InGa2N3 in Pmn21, Cd-for-In substitution (Cd_{In}), 1/4 substitution; DFT (LDA) (remark: doubtful: it includes the strain energy of another functional's geometry); substitution energy 2.09 eV
YbMnSb2 in P4/nmm, Pb-for-Sb substitution (Pb_{Sb}) (8-fold site), 1/16 substitution; DFT-PBEsol (remark: doubtful); substitution energy 0.47 eV
Cu2Al3 in P-3m1, Nb substituting for Al (11-fold site), 1 in 18; DFT (LDA) (remark: doubtful: it includes the strain energy of another functional's geometry); substitution energy 0.95 eV
ScHf5C6 in C2/m, Zr substituting for Hf (site 1 of 3), 1 in 20; DFT-PBEsol; substitution energy 0.18 eV
Cd6S4SeTe in P1, Mn-for-Cd substitution (Mn_{Cd}) (next to 2 S, 1 Se and 1 Te), 1/12 substitution; DFT-PBEsol; substitution energy 0.58 eV
Nb8AsP7 in Amm2, Pb-for-P substitution (Pb_{P}) (site 4 of 5), 1/14 substitution; MS1 (remark: doubtful: it includes the strain energy of another functional's geometry); substitution energy 4.10 eV
GeSi11 in R3, As substituting for Ge, 1 in 4; vdW-DF2 (remark: doubtful); substitution energy 0.67 eV
BaRh2GaAs in I4mm, P-for-As substitution (P_{As}), 1/5 substitution; optPBE-vdW (remark: doubtful: it includes the strain energy of another functional's geometry); substitution energy -0.49 eV
stannite Cu2ZnGeSe4 in I-42m, Sb-for-Ge substitution (Sb_{Ge}), 1/4 substitution; DFT (LDA) (remark: doubtful: it includes the strain energy of another functional's geometry); substitution energy 1.07 eV
Cu2CdSnSTe3 in Cm, Bi-for-Te substitution (Bi_{Te}) (site 2 of 2), 1/12 substitution; SevenNet-0 (machine-learned potential); substitution energy 0.91 eV
In6NP5 in Pmm2, Sn-for-In substitution (Sn_{In}) (site 4 of 4), 1/12 substitution; N12 (remark: doubtful: it includes the strain energy of another functional's geometry); substitution energy 0.53 eV
Mg4Ag5Bi in P4/mmm, Sb-for-Bi substitution (Sb_{Bi}), 1/4 substitution; DFT-r2SCAN; substitution energy 0.08 eV
Ca2Ag4Al5 in Fmmm, Cd-for-Al substitution (Cd_{Al}) (site 3 of 3), 1/15 substitution; DFT-r2SCAN; substitution energy 0.12 eV
RbIn5S8 in C2/m, I-for-S substitution (I_{S}) (site 4 of 4), 1/16 substitution; DFT-PBEsol; substitution energy 0.72 eV
Hf2Ge in I4/mcm, Ta-for-Hf substitution (Ta_{Hf}), 1/16 substitution; DFT-PBEsol; substitution energy 0.46 eV
Sc6As5Te in C2/m, Y substituting for Sc (site 2 of 2), 1 in 18; DFT-HSE06 (remark: doubtful: it includes the strain energy of another functional's geometry); substitution energy -0.29 eV
LaSc2O4 in I41/amd, Lu substituting for Sc, 1 in 8; optB88-vdW (remark: doubtful: it includes the strain energy of another functional's geometry); substitution energy 0.15 eV
Bi3Te2S in P-3m1, Au-for-Bi substitution (Au_{Bi}) (next to 3 S), 1/18 substitution; rVV10; substitution energy 1.59 eV
Al7P4As3 in R3, Si-for-P substitution (Si_{P}) (site 2 of 2), 1/12 substitution; DFT-HSE06 (remark: doubtful: it includes the strain energy of another functional's geometry); substitution energy 3.13 eV
Sc2AlN in P63/mmc, In-for-Al substitution (In_{Al}), 1/8 substitution; DFT-HSE06; substitution energy -0.22 eV
Ti4AgIn3 in Fmmm, Cd-for-In substitution (Cd_{In}) (next to 4 Ag and 8 Ti), 1/12 substitution; PET-OMAD-S (machine-learned potential); substitution energy 0.56 eV
CsRb3Zn2Sn2 in Pm, Ga-for-Zn substitution (Ga_{Zn}), 1/8 substitution; DFT (LDA) (remark: doubtful: it includes the strain energy of another functional's geometry); substitution energy -0.28 eV
open-framework Si (Si24), substitutional Zn dopant (Zn_{Si}) (site 1 of 3), 1/60 substitution; TM (remark: doubtful: it includes the strain energy of another functional's geometry); substitution energy 2.15 eV
Ba2BiTaO6 in R-3, Lu substituting for Ta, 1 in 4; DFT-r2SCAN; substitution energy 2.47 eV